DFT results

crystal & case & method & remark & result \\
\hline
F-terminated amorphous SiO$_{2}$ (4.1 F nm⁻²) & C atom (bonded to H, 2 C and Hf; one of 5 alike) of intact adsorbed HfCp(NMe2)3, at a coverage of 0.69/nm² & r2SCAN ΔSCF on r2SCAN+rVV10 geometries & not checked against measurements; one small patch, and a learned potential made the glass; the surface is metastable, as it has a lower form & core-level C 1s binding-energy shift (relative to C bonded to H, 2 C and Hf in gaseous HfCp(NMe2)3) 0.50 eV; initial-state part of the C 1s shift (relative to C bonded to H, 2 C and Hf in gaseous HfCp(NMe2)3) 1.10 eV; final-state (screening) part of the C 1s shift (relative to C bonded to H, 2 C and Hf in gaseous HfCp(NMe2)3) -0.60 eV \\
pristine monoclinic HfO$_{2}$(001) & C atom (bonded to H, 2 C and Ru, and to Hf of the surface; one of 2 alike) of intact adsorbed Ru(EtCp)2, at a coverage of 0.95/nm² & HSE06 ΔSCF on r2SCAN+rVV10 geometries & not checked against measurements; the surface is metastable, as it has a lower form; partly dissociated, with a bond stretched by over 18%; a bond of the surface opens & core-level C 1s binding-energy shift (relative to C bonded to H, 2 C and Ru in gaseous Ru(EtCp)2, a mean over 2 such atoms) 0.19 eV \\